Within r2SCAN meta-GGA, V6GaSb [Pm-3, No. 200] is found to have a V 3d electron count per atom (filled states) of 4.0, a band center ε_3d − EF of occupied V states of -1.41 eV, a Ga 4s electron count per atom (filled states) of 1.2, a band center ε_4s − EF of occupied Ga states of -7.16 eV, a Ga 4p electron count per atom (filled states) of 2.8 and a band center ε_4p − EF of occupied Ga states of -2.65 eV.
Within r2SCAN meta-GGA, HfNiZn5 [P4/mmm] is found to have a λ at the reflectance dip of 620 nm and a R_min at the reflectivity dip of 50 %.